Calculated properties

According to r2SCAN meta-GGA, an N-Si2Ga dangling bond near the polar GaN/Si3N4 interfaces (1.1 Å into the amorphous Si3N4 from interface 1, the Ga face, (0001), of GaN against Si3N4, total charge 0, reaction: N-H → bare N + H on a nearby anion) (remark: one path at one site in one model; not checked against measurements) has a forward barrier of 2.29 eV, a reverse barrier of 2.09 eV and a reaction energy (final less initial state) of 0.20 eV.
According to HSE06 hybrid DFT, an In dangling bond with two As and one O back bonds near the interface between HfO2 and In-terminated InAs(001) (0.3 Å into the InAs from interface 1, the upper cation-terminated (001) face of InAs against HfO2, total charge 0, reaction: In• + HF → In-F + H) (remark: one path at one site in one model; the start was held apart, and is no minimum; the released atom ends up bonded, not free; the path dips below its start; not checked against measurements) has a forward barrier of 0.49 eV and a reaction energy (final less initial state) of -0.37 eV.
At the HSE06 hybrid DFT level, host Hf-O bond close to the interface of an amorphous HfO2 film on amorphous SiO2 (2.1 Å into the amorphous HfO2 from interface 1, total charge 0, reaction: Hf-O + H2 → Hf-H + H-O) (remark: one path at one site in one model; not checked against measurements) shows a forward barrier of 1.87 eV, a reverse barrier of 0.30 eV and a reaction energy (final less initial state) of 1.57 eV.
According to RPBE, O vacancy close to the Si(001)/Si4O5N2 interface (0.3 Å into the amorphous Si4O5N2 from interface 1, total charge 0, reaction: Si-Si + H2 → Si-H + H-Si) (remark: one path at one site in one model; not checked against measurements) has a forward barrier of 1.48 eV, a reverse barrier of 2.07 eV and a reaction energy (final less initial state) of -0.59 eV.
At the HSE06 hybrid DFT level, a dangling bond of O3≡Si• type near the SiO2/Si0.75Ge0.25(001) interface (Si0.75Ge0.25 strained to Si) (3.6 Å into the amorphous SiO2 from interface 2, total charge 0, reaction: Si-H + H2O → Si-OH + H2) (remark: one path at one site in one model; an end point may not be fully relaxed; the path dips below its start; not checked against measurements) shows a forward barrier of 1.55 eV.
At the LC-ωPBE level, a dangling bond on an N atom bonded to two Si, near the Si3N4–Si(001) interface (0.5 Å into the amorphous Si3N4 from interface 2, total charge 0, reaction: N• + H2 → N-H + H) (remark: one path at one site in one model; the released atom ends up bonded, not free; a carrier stays in the bands, so the reacting atoms have another charge; not checked against measurements) shows a forward barrier of 0.35 eV, a reverse barrier of 1.89 eV and a reaction energy (final less initial state) of -1.54 eV.
According to HISS, V_O near the a-SiO2/a-InGaZnO4 interface, model 2 (5.3 Å into the amorphous SiO2 from interface 2, total charge 0, reaction: Si-Si + H2 → Si-H + H-Si) (remark: one path at one site in one model; may include a change elsewhere in the stack; not checked against measurements) has a forward barrier of 1.73 eV, a reverse barrier of 3.78 eV and a reaction energy (final less initial state) of -2.05 eV.
At the r2SCAN meta-GGA level, an O vacancy near the interface of amorphous Al2O3 on amorphous InGa3Zn2O8 (2.6 Å into the amorphous InGa3Zn2O8 from interface 1, total charge +2, reaction: H in the O vacancy + H on a nearby anion → the vacancy + H2) (remark: one path at one site in one model; may include a change elsewhere in the stack; not checked against measurements) shows a forward barrier of 0.65 eV, a reverse barrier of 0.15 eV and a reaction energy (final less initial state) of 0.50 eV.
At the r2SCAN meta-GGA level, a Si dangling bond (backed by three O) near the interface of SiO2 on the polar faces of 4H-SiC (4.6 Å into the amorphous SiO2 from interface 1, the Si face, (0001), of 4H-SiC against SiO2, total charge +1, reaction: Si-H + H on an anion → bare Si + H2) (remark: one path at one site in one model; the bonds that change differ from those named; the same calculation in HSE06 missed its lab check) shows a forward barrier of 1.13 eV, a reverse barrier of 0.65 eV and a reaction energy (final less initial state) of 0.48 eV.
According to r2SCAN meta-GGA, a Si dangling bond (backed by two Si and one Ge, a centre of the Pb family) near the interface of SiO2 on Si0.5Ge0.5(001) strained to the silicon lattice (0.9 Å into the Si0.5Ge0.5 from interface 1, total charge +1, reaction: Si-H + H in a bond of the channel → bare Si + H2) (remark: one path at one site in one model; the same calculation in HSE06 missed its lab check) has a forward barrier of 1.10 eV.
According to r2SCAN meta-GGA, a regular O atom near the interface of amorphous SiO2 on β-Ga2O3(-201) (5.8 Å into the amorphous SiO2 from interface 2, total charge +1, reaction: among the atoms of O-H, a step that breaks O-H and forms O-H) (remark: one path at one site in one model; a more direct path may be much lower; not checked against measurements) has a forward barrier of 1.61 eV and a reverse barrier of 1.30 eV.
At the HISS level, a Ge dangling bond (backed by three Ge) near the interface of GeO2 on Ge(001) (0.9 Å into the Ge from interface 1, total charge +1, reaction: Ge-H + H in a bond of the channel → bare Ge + H2) (remark: one path at one site in one model; an end point may not be fully relaxed; more than one step, with one saddle converged; the reactants have a lower arrangement; not checked against measurements) shows a forward barrier of 1.16 eV.
According to r2SCAN meta-GGA, V_O near the a-HfO2/a-InGaZnO4 interface (6.3 Å into the amorphous InGaZnO4 from interface 1, total charge +2, reaction: H in the O vacancy + H on a nearby anion → the vacancy + H2) (remark: one path at one site in one model; the H2 is bound to the site; a doubtful saddle; no saddle lies above both ends; not checked against measurements) has a forward barrier of 1.56 eV.
According to HSE06 hybrid DFT, V_O near the a-HfO2/a-InGa3Zn2O8 interface (2.0 Å into the amorphous HfO2 from interface 2, total charge +2, reaction: H in the O vacancy + H on a nearby anion → the vacancy + H2) (remark: one path at one site in one model; the reactants have a lower arrangement; not checked against measurements) has a forward barrier of 0.97 eV and a reaction energy (final less initial state) of 0.88 eV.
At the RPBE level, a Si•(Si₂Ge) dangling bond near the HfO2/SiO2/Si0.75Ge0.25(001) interface with the Si0.75Ge0.25 held to the Si in-plane lattice (0.4 Å into the Si0.75Ge0.25 from interface 1, the upper (001) face of Si0.75Ge0.25 against SiO2, total charge 0, reaction: Si• + H2O → Si-OH + H) (remark: one path at one site in one model; the released atom ends up bonded, not free; an end point may not be fully relaxed; the start differs between HSE06 and r2SCAN; not checked against measurements) shows a forward barrier of 0.90 eV.
According to RPBE, a Si dangling bond (backed by three Si, a model of the Pb1 centre) near the interface of SiO2 on a Si(001) substrate (model #2) (1.1 Å into the Si from interface 2, total charge 0, reaction: Si• + H2 → Si-H + H) (remark: one path at one site in one model; the released atom ends up bonded, not free; the same calculation in HSE06 missed its lab check) has a forward barrier of 0.89 eV, a reverse barrier of 0.52 eV and a reaction energy (final less initial state) of 0.37 eV.
At the HISS level, O-vacancy defect near the interface between Al2O3 and Al0.25Ga0.75N(0001) (4.8 Å into the amorphous Al2O3 from interface 1, the Ga face, (0001), of Al0.25Ga0.75N against Al2O3, total charge +1, reaction: H in the O vacancy → the vacancy + H on a nearby anion) (remark: one path at one site in one model; not checked against measurements) shows a forward barrier of 2.71 eV, a reverse barrier of 0.80 eV and a reaction energy (final less initial state) of 1.91 eV.
At the r²SCAN+rVV10 level, near-interface trivalent silicon (two Si back bonds, one O back bond), HfO2/SiO2 bilayer on Si(001) (0.6 Å into the Si from interface 1, the upper (001) face of Si against SiO2, total charge 0, reaction: Si-H + H′2 → Si-H′ + HH′) (remark: one path at one site in one model; more than one step, with one saddle converged; the same calculation in HSE06 missed its lab check) shows a forward barrier of 1.76 eV and a reverse barrier of 2.25 eV.
According to HSE06 hybrid DFT, a regular O atom near the interface of amorphous Al2O3 on ZnO(11-20) (0.8 Å into the amorphous Al2O3 from interface 2, total charge +1, reaction: O-H → H on another O, sought towards the channel's middle) (remark: one path at one site in one model; not checked against measurements) has a forward barrier of 1.21 eV.
At the r2SCAN meta-GGA level, defect-free O site near the all-amorphous interface of Al2O3 on InGaZn4O7 (0.4 Å into the amorphous Al2O3 from interface 2, total charge +1, reaction: O-H → H on another O, sought towards the channel's middle) (remark: one path at one site in one model; not checked against measurements) shows a forward barrier of 0.35 eV, a reverse barrier of 0.54 eV and a reaction energy (final less initial state) of -0.19 eV.
At the r2SCAN meta-GGA level, an As dangling bond, one As, one Ga and one In backbond, near the Al2O3/In0.5Ga0.5As(001) interface with As-terminated In0.5Ga0.5As (1.4 Å into the In0.5Ga0.5As from interface 2, the lower As-terminated (001) face of In0.5Ga0.5As against Al2O3, total charge 0, reaction: among the atoms of As• + HF, a step that breaks As-H and forms As-H) (remark: one path at one site in one model; a more direct path may be much lower; more than one step, with one saddle converged; not checked against measurements) shows a forward barrier of 1.99 eV.
At the HSE06 hybrid DFT level, V_O near the a-HfO2/a-In2O3 interface (6.5 Å into the amorphous In2O3 from interface 1, total charge +2, reaction: H in the O vacancy + H on a nearby anion → the vacancy + H2) (remark: one path at one site in one model; may include a change elsewhere in the stack; the reactants have a lower arrangement; not checked against measurements) shows a forward barrier of 1.00 eV.
According to RPBE, host In-O bond close to the interface of an amorphous Al2O3 film on amorphous In3GaZn2O8 (1.7 Å into the amorphous In3GaZn2O8 from interface 1, total charge 0, reaction: In-O + H2 → In-H + H-O) (remark: one path at one site in one model; may include a change elsewhere in the stack; no saddle lies above both ends; not checked against measurements) has a forward barrier of 0.57 eV.
At the r2SCAN meta-GGA level, a C3≡Si• dangling bond near the Al2O3/4H-SiC(0001) interface (0.8 Å into the 4H-SiC from interface 1, the Si face, (0001), of 4H-SiC against Al2O3, total charge +1, reaction: Si-H + H in a bond of the channel → bare Si + H2) (remark: one path at one site in one model; an end point may not be fully relaxed; more than one step, with one saddle converged; the same calculation in HSE06 missed its lab check) shows a forward barrier of 0.08 eV.